Computed values

When CoCuAu4Sn8 [P-1] is calculated with SevenNet-0 (machine-learned potential), the bulk modulus is 65 GPa.
We ran PET-OMat-S (machine-learned potential) on tetragonal Fe₆CoPd₃Ni₂ [P4mm] and found that its bulk modulus is 107 GPa.
We ran PET-OMAD-S (machine-learned potential) on trigonal SrLaAg₂Ge₂ [P3̄m1] (remark: doubtful: it relaxed to a cell whose proportions differ from the given one's by over 8%) and found that its bulk modulus is 58 GPa.
Experimentally, NbS2 (phase not stated) has a bulk modulus of 57 GPa. We ran r2SCAN+D3(BJ) on 1T-NbS2 [P-3m1] and found that its bulk modulus is 47 GPa.
When tetragonal MgY₂Sc [P4mm] is calculated with PET-OMat-S (machine-learned potential), the bulk modulus is 39 GPa.
When InAl2NP2 [Imm2] is calculated with HSE06, the bulk modulus is 105 GPa.
When In2Ga2AlN5 [C2] is calculated with PET-OMat-S (machine-learned potential), the bulk modulus is 149 GPa.
When orthorhombic ordered Hf₀.₅Ti₀.₅TaSi [Pmc2₁] is calculated with HSE06, the bulk modulus is 188 GPa.
When RhCo3 [R-3m] is calculated with GGA-PBEsol, the bulk modulus is 235 GPa.
We ran GGA-PBEsol on TiNb2SiGe5 [C2] and found that its bulk modulus is 154 GPa.
We ran PET-MAD-S 1.6 (machine-learned potential) on orthorhombic ordered Cd₀.₅Hg₀.₅Sn₀.₅Si₀.₅P₂ [Ama2] and found that its bulk modulus is 67 GPa.
We ran GGA-PBEsol on hexagonal Ru₅Co₇ [P6̄m2] (remark: doubtful) and found that its bulk modulus is 268 GPa.
When orthorhombic CaIrGaSn [Cmc2₁] is calculated with GGA-PBEsol, the bulk modulus is 80 GPa.
When rhombohedral Zr₃TeSe₂ [R32] is calculated with optPBE-vdW, the bulk modulus is 105 GPa.
We ran PET-OMat-S (machine-learned potential) on monoclinic Sn₃Ge₃Se₄Te₂ [Cm] and found that its bulk modulus is 30 GPa.
We ran PET-OMAD-S (machine-learned potential) on rhombohedral MgAg₃In₃ [R3̄] and found that its bulk modulus is 61 GPa.
When Ga2Sn4BiAs [I-4] is calculated with GGA-PBEsol, the bulk modulus is 44 GPa.
When CdHg3S2Se2 [Amm2] is calculated with r²SCAN, the bulk modulus is 54 GPa.
We ran MACE-MPA-0+D3(BJ) (machine-learned potential) on rhombohedral ordered Mg₀.₄Zn₀.₆Se₀.₄Te₀.₆ [R3m] and found that its bulk modulus is 49 GPa.
When tetragonal Pt₈Si [I4/mmm] is calculated with PET-MAD-S 1.6 (machine-learned potential), the bulk modulus is 222 GPa.
We ran GGA-PBEsol on Mg2LaPt [Cmcm] and found that its bulk modulus is 66 GPa.
We ran GGA-PBEsol on monoclinic Pd₅Zn₆ [C2/m] (remark: doubtful: it relaxed to a cell whose proportions differ from the given one's by over 8%) and found that its bulk modulus is 140 GPa.
When tetragonal SnTeS [P4₂mc] is calculated with rVV10, the bulk modulus is 28 GPa.
When tetragonal NiPd₃Si₄ [I4mm] is calculated with r²SCAN, the bulk modulus is 167 GPa.
When tetragonal ZrZnGa₂ [P4/mmm] is calculated with PET-OMat-S (machine-learned potential), the bulk modulus is 98 GPa.
We ran GGA-PBEsol on tetragonal Sc₂Cu₂Sn [P4/mbm] and found that its bulk modulus is 99 GPa.
When orthorhombic Ni₆Co₄CuAl [Imm2] is calculated with EAM (force field), the bulk modulus is 155 GPa.
When orthorhombic V₂WFe₄Ga [Pmmm] is calculated with GGA-PBEsol, the bulk modulus is 245 GPa.
We ran GGA-PBEsol on tetragonal CaNb₂Ir₂ [I4/mmm] and found that its bulk modulus is 160 GPa.
When Co2Pd5AuNi6 [C2] is calculated with EAM (force field), the bulk modulus is 156 GPa.
We ran GGA-PBEsol on tetragonal YCo₂P₂ [P4/nmm] and found that its bulk modulus is 178 GPa.
We ran r²SCAN on triclinic Sc₅Fe [P1̄] and found that its bulk modulus is 64 GPa.